First-principles data

With ωB97M-V without VV10//ωB97X-D3(BJ), we obtain for gaseous ZnEt(OSiH3) (name: ethyl(siloxo)zinc) a dipole moment of 2.58 D. Calculations on an O vacancy (charge +1; the missing O was bonded to 1 In, 1 Ga and 1 Zn; nearest metals Ga at 1.7 Å, Zn at 2.0 Å, In at 2.5 Å, Ga at 3.1 Å and In at 3.5 Å) in amorphous In-Ga-Zn-O (In:Ga:Zn = 1:3:2) with HSE06 (remark: not checked against measurements; a learned potential made the glass) yield an energy relative to the mean of the two neighbouring charge states (positive if this form is never stable) of 0.88 eV. With r2SCAN with HSE06 band edges, we obtain for an O dopant on a Ge site (O(Ge)) in ordered Ge0.25Si0.75 in P-4m2 (an ordered alloy, with the pure elements as reservoirs) (remark: not checked against measurements) a formation energy with Fermi level in mid gap of -0.74 eV and a most stable charge with Fermi level in mid gap of 0.00 e. Calculations on the F–Ge pair (neutral atoms, isolated) (lowest electronic state found, head-on collision, by centre-of-mass energy) with scalar-relativistic MP2 (remark: not checked against measurements) yield a distance of closest approach (at 1 eV) of 1.301 Å, a distance of closest approach (at 3 eV) of 1.261 Å, a distance of closest approach (at 10 eV) of 1.167 Å, a distance of closest approach (at 30 eV) of 1.028 Å, a distance of closest approach (at 100 eV) of 0.829 Å and a distance of closest approach (at 300 eV) of 0.615 Å. With ωB97M-V without VV10//ωB97X-D3(BJ), we obtain for gaseous Mn(allyl)2 (name: bis(allyl)manganese) (remark: not checked against measurements; a ground state's spin is unsure) a mean static electronic polarizability of 15.7 Å³. With optB88-vdW//r2SCAN+rVV10, we obtain for the reaction [C6H4N3]* + MoO2Cl2 → Cl* + [C6H4N3]MoO2Cl* at a full inhibitor layer of benzotriazole (bound by benzotriazole → C6H4N3* + ½ H2; 5.0 per nm²), less one molecule per cell, on clean TiN (100) facet (1.78 nm² cell) (remark: not checked against measurements; an unconfirmed saddle) a transition-state energy (relative to the separated reactants) of 1.15 eV. Calculations on a surface N atom (bonded to H and 2 Si, and to Hf of the adsorbate; donating an H bond to N; 0.9 Å below the adsorbate-free surface's top heavy atom) beside reacted HfBr4 (split into Br3Hf (on N) and Br (on Si)) on a-Si3N4 surface at coverages of 4.3 nm⁻² for NH2 and 4.3 nm⁻² for NH (coverage 0.86 per nm²) with r2SCAN ΔSCF on r2SCAN+rVV10 geometries (remark: its lab check passed, but had no case like this; one small patch, and a learned potential made the glass; the surface is metastable, as it has a lower form; other products may be lower) yield a core-level N 1s binding energy (from the vacuum level of the adsorbate-free surface, calibrated to one measured line) of 402.08 eV, a core-level N 1s binding-energy shift (relative to the substrate's own line) of 1.06 eV, an initial-state part of the N 1s shift (relative to the substrate's own line) of 0.97 eV and a final-state (screening) part of the N 1s shift (relative to the substrate's own line) of 0.09 eV. With HSE06 ΔSCF, we obtain for a Zn atom (bonded to 4 O at 1.87 to 2.11 Å; 4.0 Å from the defect's centre; 1.3 Å into the amorphous HfO2 from the interface) at an O vacancy with added F (charge +1; 0.8 Å into the amorphous InGaZnO4 from the interface) in a stack of amorphous HfO2 on amorphous InGaZnO4 (remark: atoms' shifts narrowly missed their lab check; one small model of the interface; includes a wider rearrangement of the stack; atoms move off their sites; the band offset between the layers probably has the wrong sign) a core-level Zn 2p binding-energy shift (relative to the mean line inside the amorphous InGaZnO4 without the defect) of -0.16 eV. With r2SCAN ΔSCF on r2SCAN+rVV10 geometries, we obtain for an O atom (bonded to Mo; accepting an H bond from O) of intact adsorbed MoOCl4 on hydroxylated α-Al2O3(0001), with 15.3 bridging OH per nm² (coverage 0.73 per nm²) (remark: not checked against measurements; a bond of the surface opens; less sure, as electrons probably drifted into a level that the hole pulls down) a core-level O 1s binding-energy shift (relative to O bonded to Mo in gaseous MoOCl4) of -3.36 eV and a final-state (screening) part of the O 1s shift (relative to O bonded to Mo in gaseous MoOCl4) of -1.40 eV. Calculations on gaseous WOCl4(NH3) with PBE0-D3(BJ) yield a W-O distance (centre to ligand) of 1.673 Å, a W-Cl distance (centre to ligand) of 2.308 Å, a W-N distance (centre to ligand) of 2.413 Å, an intrinsic atomic orbital charge on the central W of 1.55 e and a Bader charge on the central W of 2.73 e. With PBEsol, we obtain for strontium-doped o-HfO2 (Pbcn), dopant content 3.12% of cation sites, compensating oxygen-vacancy content 1.56% of oxygen sites (clamped to the polar phase's (001) plane at -3% biaxial strain, in its own lowest orientation, one quasi-random Hf31SrO63 cell) (remark: not checked against measurements) a shortest edge of the pseudocubic cell of 4.872 Å, a middle edge of the pseudocubic cell of 5.083 Å and a longest edge of the pseudocubic cell of 5.770 Å. With binary-encounter-Bethe (BEB) theory on Hartree-Fock orbitals with an ωB97M-V threshold, we obtain for gaseous ZrH3(SH) (name: trihydrido(sulfanyl)zirconium) (remark: not checked against measurements; Hartree-Fock's electronic state may differ from DFT's) an electron-impact ionization rate coefficient (Maxwellian electrons, kT = 2 eV) of 2.8e-16 m³/s, an electron-impact ionization rate coefficient (Maxwellian electrons, kT = 3 eV) of 2.5e-15 m³/s, an electron-impact ionization rate coefficient (Maxwellian electrons, kT = 5 eV) of 1.6e-14 m³/s and an electron-impact ionization rate coefficient (Maxwellian electrons, kT = 10 eV) of 7.9e-14 m³/s. Calculations on the reaction Cl* + H* → HCl(g) (recombinative desorption) at two neighbouring atoms of a step's edge (Si-Cl and Ge-H) on otherwise H-saturated Si(001)(2×1) containing SB steps without rebonding (4.73 nm² cell) with r2SCAN+rVV10 (remark: a state with two lone dangling bonds may have a lower, spin-polarized form; its electronic state is in doubt) yield a zero-point correction to the reaction energy (to the separated products) of -0.07 eV. With r2SCAN+rVV10//PBE0-D3(BJ), we obtain for the gas-phase reaction SiF3CH3 → SiF2CH2 + HF (remark: not checked against measurements) a reaction enthalpy at 298 K of 442.4 kJ/mol. Calculations on AlH3(N(CH3)3) adsorbed on Al-terminated γ-TiAl(110) with RPBE//rev-vdW-DF2 (remark: the same calculation in rev-vdW-DF2 missed its lab check on binding energies) yield a harmonic free energy of adsorption at 10 Pa (200 °C) of 0.32 eV, a harmonic free energy of adsorption at 10 Pa (300 °C) of 0.60 eV and a harmonic free energy of adsorption at 10 Pa (400 °C) of 0.87 eV. Calculations on Si at an W site in a-W4N (mean over sites) with r²SCAN (remark: a learned potential made the glass) yield a Bader charge of Si of -0.41 e, a Bader volume of Si of 14.8 Å³, a magnetic moment of Si of 0.0 μB and a distance from Si to its nearest atom of 2.49 Å. With ωB97M-V//ωB97X-D3(BJ), we obtain for the gas-phase dissociative ionization e⁻ + MoMe(CO)3 → Mo(CO)3⁺ + CH3 + 2 e⁻ (remark: not checked against measurements) a thermochemical threshold energy at 0 K of 9.47 eV. With B2GP-PLYP-D3(BJ)//ωB97X-D3(BJ), we obtain for the gas-phase dissociation AlMe2(NiPr2) → AlMe2 + NiPr2 (remark: not checked against measurements) a bond dissociation energy at 0 K of 3.99 eV. Calculations on CH2NH on the Si-terminated PtSi(011) surface (axes b < a < c) with optB88-vdW//rev-vdW-DF2 (remark: the same calculation in rev-vdW-DF2 missed its lab check on binding energies) yield a harmonic free energy of adsorption at 10 Pa (200 °C) of -0.69 eV, a harmonic free energy of adsorption at 10 Pa (300 °C) of -0.43 eV and a harmonic free energy of adsorption at 10 Pa (400 °C) of -0.17 eV. Calculations on Mg at the Σ5 symmetric tilt grain boundary on the (310) plane with [001] tilt axis in fcc Cu (one solute atom per 0.81 nm²) with RPBE (remark: only its sign in r2SCAN was checked against measurements) yield a Rice-Wang change in the work of separation per solute atom (negative if embrittling) (solute at its most stable site on either fracture surface) of 0.25 eV. Calculations on a defect pair of a Cu dopant on a Zn site and a Si dopant on a Zn site (Cu(Zn)–Si(Zn)) in ZnO (charge +1, atom: O with 1 Si at 1.63 Å and 2 Zn at 2.03 to 2.04 Å, 1.6 Å from the defect) with r2SCAN ΔSCF (remark: such values missed their lab check) yield a core-level O 1s binding-energy shift (relative to the perfect crystal) of 1.18 eV, an initial-state part of the O 1s shift (relative to the perfect crystal) of 0.71 eV and a final-state (screening) part of the O 1s shift (relative to the perfect crystal) of 0.47 eV. With RPBE//rev-vdW-DF2, we obtain for the reaction CH3I* → CH3* + I* on Ni(111) an activation barrier from the adsorbed reactant of 0.66 eV and an energy of the transition state relative to the gas-phase reactant of 0.50 eV. With r2SCAN+rVV10, we obtain for an antipolar o-ZrO2 (010) film (Pbca, freestanding, 6 cation layers thick) (indexed on a 10.1 × 5.3 × 5.1 Å cell, at +1.5% biaxial strain, bare) (remark: the same calculation in HSE06 missed its lab check; the k-mesh can miss a band edge) an ionisation energy (from the bulk band edge, mean of both faces) of 8.75 eV. Calculations on an unsupported (001) nanosheet comprising 8 cationic layers of m-HfO2 (P21/c) (bare) with r2SCAN+rVV10 (remark: not checked against measurements) yield a spacing between cation layers 1 and 2 (counted from the surface, mean of both faces) of 2.627 Å, a spacing between cation layers 2 and 3 (counted from the surface, mean of both faces) of 2.616 Å, a spacing between cation layers 3 and 4 (counted from the surface, mean of both faces) of 2.604 Å and a spacing between cation layers 4 and 5 (counted from the surface, mean of both faces) of 2.600 Å.